Simulation summary

| Compound | Method | Remark | Result |
|---|---|---|---|
| a single Au adatom on Al(111) under 3% of biaxial compression | RPBE | not checked against measurements | hopping diffusion barrier in the easiest direction 0.114 eV; barrier for exchange with a surface atom 0.560 eV |
| single Ge atom adsorbed on Pt(100) | PBEsol | the same calculation in r2SCAN+rVV10 missed its lab check on barriers | hopping diffusion barrier in the easiest direction 1.040 eV |